First-principles data

- α′-Ag$_{3}$In (Pm-3m): DFT-LDA (remark: doubtful) mean density of states in a window of roughly ±0.2 eV centred on E$_{F}$ 0.298 states/eV per atom
- Ba$_{2}$TiSnO$_{6}$ (Pmm2): DFT (PBEsol) maximum distance from Sn to its first-shell neighbors 2.086 Å
- MgAuGa (P-62m): DFT-LDA mean density of states in a window of roughly ±0.2 eV centred on E$_{F}$ 0.288 states/eV per atom
- ordered KAg$_{4}$Te$_{1.5}$Se$_{1.5}$ (Pmm2): DFT (PBEsol) formation energy from the elements -0.27 eV/atom
- ordered Mg$_{0.25}$Cd$_{0.5}$Zn$_{0.25}$Se (Pm): DFT (r2SCAN) average volume per atom 26.6 Å3/atom
- HfGeSi$_{2}$O$_{8}$ (Pmmm): HSE06@PBE calculated band-gap energy 3.66 eV
- Mg$_{4}$Ir$_{10}$CoNiB$_{4}$ (P4/m): DFT (PBE) mean density of states in a window of roughly ±0.4 eV centred on E$_{F}$ 0.598 states/eV per atom, spin polarisation near the Fermi level -15.35 %, maximum atom-resolved spin moment 1.768 μB
- tetragonal Nb₂MnC₂ (P4/mbm, no. 127): DFT (PBE) maximum atom-resolved spin moment 1.570 μB